Simulation summary

Calculations on AuRb2CsO2 (Pnma) with r²SCAN+rVV10 yield a modulus of the rubidium nuclear quadrupole coupling e²Qq/h of 28.6 MHz and a highest nuclear quadrupole resonance frequency of rubidium of 15.3 MHz.
Calculations on Rh4CoGe2 (R-3m) with r²SCAN yield a modulus of the germanium nuclear quadrupole coupling e²Qq/h of 3.20 MHz and a highest nuclear quadrupole resonance frequency of germanium of 0.533 MHz.
Calculations on Pd3NiSr2Sb4 (P-4m2) with r²SCAN yield a modulus of the nickel nuclear quadrupole coupling e²Qq/h of 4.03 MHz and a highest nuclear quadrupole resonance frequency of nickel of 2.01 MHz.
Calculations on C10H16N2S2 (C2/c) with r²SCAN+rVV10 yield a modulus of the sulfur nuclear quadrupole coupling e²Qq/h of 31.0 MHz and a highest nuclear quadrupole resonance frequency of sulfur of 17.7 MHz.
Calculations on BiTlFr2Cl6 (P2_1/c) with r²SCAN+rVV10 yield a modulus of the bismuth nuclear quadrupole coupling e²Qq/h of 7.93 MHz and a highest nuclear quadrupole resonance frequency of bismuth of 1.28 MHz.
With r²SCAN+U, we obtain for PuLaKCl6 (P-31c) a modulus of the lanthanum nuclear quadrupole coupling e²Qq/h of 19.1 MHz, a highest nuclear quadrupole resonance frequency of lanthanum of 4.08 MHz, a Vzz at the Cl nucleus of -2.91 ×10²¹ V/m², a Cl quadrupolar asymmetry parameter ηQ of 0.07, a modulus of the chlorine nuclear quadrupole coupling e²Qq/h of 5.75 MHz and a highest nuclear quadrupole resonance frequency of chlorine of 2.88 MHz.
Calculations on Pt7InBi2P2 (I4/mmm) with r²SCAN yield a modulus of the bismuth nuclear quadrupole coupling e²Qq/h of 222 MHz, a highest nuclear quadrupole resonance frequency of bismuth of 37.1 MHz, a Vzz at the P nucleus of -3.03 ×10²¹ V/m² and a P quadrupolar asymmetry parameter ηQ of 0.00.
Calculations on Nb2InS4 (Imm2) with r²SCAN yield a modulus of the niobium nuclear quadrupole coupling e²Qq/h of 32.8 MHz and a highest nuclear quadrupole resonance frequency of niobium of 5.47 MHz.
Calculations on Ni4Co2Zr (I4/mmm) with r²SCAN yield a modulus of the cobalt nuclear quadrupole coupling e²Qq/h of 26.5 MHz, a highest nuclear quadrupole resonance frequency of cobalt of 5.67 MHz, a Vzz at the Ni nucleus of -3.32 ×10²¹ V/m², a Ni quadrupolar asymmetry parameter ηQ of 0.54, a modulus of the nickel nuclear quadrupole coupling e²Qq/h of 13.0 MHz and a highest nuclear quadrupole resonance frequency of nickel of 6.81 MHz.
Calculations on Bi2Pd7La (I4/mmm) with r²SCAN yield a modulus of the bismuth nuclear quadrupole coupling e²Qq/h of 170 MHz and a highest nuclear quadrupole resonance frequency of bismuth of 28.3 MHz.
With r²SCAN, we obtain for ZnMoO4·H2O (C2/c) a modulus of the molybdenum nuclear quadrupole coupling e²Qq/h of 1.30 MHz, a highest nuclear quadrupole resonance frequency of molybdenum of 0.348 MHz, a Vzz at the H nucleus of 3.39 ×10²¹ V/m², a H quadrupolar asymmetry parameter ηQ of 0.10, a modulus of the hydrogen nuclear quadrupole coupling e²Qq/h of 0.234 MHz and a highest nuclear quadrupole resonance frequency of hydrogen of 0.182 MHz.
Calculations on ZrCu2NaCl8 (P-1) with r²SCAN+U+rVV10 yield a modulus of the copper nuclear quadrupole coupling e²Qq/h of 46.1 MHz, a highest nuclear quadrupole resonance frequency of copper of 24.0 MHz, a Vzz at the Zr nucleus of -7.07 ×10²¹ V/m², a Zr quadrupolar asymmetry parameter ηQ of 0.54, a modulus of the zirconium nuclear quadrupole coupling e²Qq/h of 30.1 MHz and a highest nuclear quadrupole resonance frequency of zirconium of 8.59 MHz.
Calculations on C14H14CuIN2O2 (Pc) with r²SCAN+rVV10 yield a modulus of the iodine nuclear quadrupole coupling e²Qq/h of 296 MHz and a highest nuclear quadrupole resonance frequency of iodine of 82.8 MHz.
Calculations on Ba6BiS2I3 (C2/m) with r²SCAN+rVV10 yield a modulus of the sulfur nuclear quadrupole coupling e²Qq/h of 1.54 MHz and a highest nuclear quadrupole resonance frequency of sulfur of 0.773 MHz.
With r²SCAN, we obtain for RbSbTeO6 (P312) a modulus of the antimony nuclear quadrupole coupling e²Qq/h of 62.1 MHz, a highest nuclear quadrupole resonance frequency of antimony of 18.6 MHz, a Vzz at the Te nucleus of 3.40 ×10²¹ V/m², a Te quadrupolar asymmetry parameter ηQ of 0.00, a Vzz at the O nucleus of 11.0 ×10²¹ V/m² and an O quadrupolar asymmetry parameter ηQ of 0.85.
With r²SCAN, we obtain for Hf4BiAsP2 (P-6m2) a modulus of the arsenic nuclear quadrupole coupling e²Qq/h of 11.8 MHz, a highest nuclear quadrupole resonance frequency of arsenic of 5.91 MHz, a Vzz at the P nucleus of 0.43 ×10²¹ V/m² and a P quadrupolar asymmetry parameter ηQ of 0.00.